{"formula": "reaction Ru(Me-amd)2(CO)2(g) + 2/5 (CH3)3CNH2(g) → Ru(s) + 16/5 CH3NHCHCH2(g) + 2 CO(g) + 3/5 N2(g)", "case": "Me-amd: N,N'-dimethylacetamidinate", "xc": "r²SCAN+rVV10//rev-vdW-DF2", "remark": "this method missed its lab check, putting depositions too far uphill", "ΔrG at 300 °C, pi = 1 bar for every gas [eV]": 0.12}
{"formula": "net reaction Mo(PF3)6(gas) + 6 H2(gas) → Mo(solid) + 4 PF3(gas) + 2 PH3(gas) + 6 HF(gas)", "xc": "optB88-vdW//rev-vdW-DF2", "remark": "this method missed its lab check, putting depositions too far uphill", "ΔrG at 400 °C, pi = 1 bar for every gas [eV]": -0.08}
{"formula": "reaction 1/2 [Cu(Me-amd)]2(g) → Cu(s) + CH3CHNCH3(g) + HCN(g) + 1/2 H2(g)", "case": "Me-amd: N,N'-dimethylacetamidinate", "xc": "rev-vdW-DF2", "remark": "this method missed its lab check, putting depositions too far uphill", "ΔrG at 200 °C, pi = 1 bar for every gas [eV]": -0.34, "ΔrG at 300 °C, pi = 1 bar for every gas [eV]": -0.65, "ΔrG at 400 °C, pi = 1 bar for every gas [eV]": -0.97}